Calculated properties

We ran HSE06 hybrid DFT on Ga1 Rh1 Ru1 Ti1 (F-43m, No. 216) and found that its computed band gap is 0.11 eV.